First-principles data

Compound, Symmetry, System, Method, Remark, Result
intermetallic MgZr₃Sc₃Sn, No. 6, -, r2SCAN, -, volume 22.8 Å³ per atom
intermetallic Ca₂Au₃Bi, No. 191, "Sc atom occupying a Ca lattice site (Sc_Ca) (next to 12 Au and 2 Ca), 1 in every 12 substituted", r2SCAN, -, lattice constant a 9.646 Å; lattice constant c 3.555 Å; mean distance from the doped site to its 14 nearest neighbours 3.185 Å; change in volume per atom -1.111 %
In₄GaTe₄Se (100) surface, No. 44, 8.5 Å slab, HSE06, -, work function 4.49 eV
Ca₂MgPt₇P₃ (calcium magnesium platinum phosphide), No. 119, "neutral vacant Pt site (Va_Pt) (site 4 of 4), periodic cell with 26 atoms", r2SCAN, -, mean outward shift of the defect site's first shell of neighbours -0.034 Å; largest shift of a host atom 0.105 Å
Ca₆Mg₂N (calcium magnesium nitride), No. 225, "neutral vacant N site (Va_N), 36-atom cell, μ_i = μ_i(pure element)", r2SCAN, -, formation energy 3.09 eV
Nb2Co3Cu, Ama2, -, PBEsol, without LO-TO splitting, highest zone-center phonon frequency 382 cm⁻¹
GeSeTe, No. 5, "neutral Te antisite on the Se site (Te_Se), periodic cell with 36 atoms", PBEsol, -, mean outward shift of the defect site's first shell of neighbours 0.083 Å; largest shift of a host atom 0.099 Å
CdZnSSe, "Pmm2, No. 25", "B incorporated on the Zn sublattice (site 2 of 3), site fraction 1/6", r2SCAN, -, lattice constant a 4.000 Å; lattice constant b 4.089 Å; lattice constant c 17.06 Å; mean distance from the doped site to its 4 nearest neighbours 1.971 Å; change in volume per atom -2.751 %
MgSc2Se, R-3m, "(11-20) surface, 9.0 Å film", vdW-DF2, -, work function 3.58 eV
Ta₄GaTeSe₃S₄, No. 160, -, HSE06, -, volume 22.0 Å³ per atom
disilicon carbide (100) surface, No. 119, 4.9 Å slab, MS0, -, work function 5.14 eV
Y₂Sc₅AlN₈ (yttrium scandium aluminum nitride), No. 12, "O atom occupying a N lattice site (O_N) (next to 4 Sc and 2 Y), 1 in every 16 substituted", SCAN+rVV10, doubtful: it includes the strain energy of another functional's geometry, substitution energy -3.16 eV
intermetallic Hf₂NiAg₃, No. 99, -, PBEsol, -, lowest optical phonon at the zone centre (negative if imaginary) 73.18 cm⁻¹
CuAu-I-type PtMn, -, "Cr atom occupying a Pt lattice site (Cr_Pt), 1 in every 16 substituted", HSE06, doubtful: it includes the strain energy of another functional's geometry, substitution energy 2.17 eV
Mo₉NiSi₆ (molybdenum nickel silicide), No. 5, "neutral vacant Si site (Va_Si) (next to 8 Mo and 2 Si), periodic cell with 32 atoms", r2SCAN, -, density of states within about 0.4 eV of the Fermi level 0.576 states/eV per atom
B₃AlNAs₂P, No. 38, -, HSE06, -, computed band gap 0.54 eV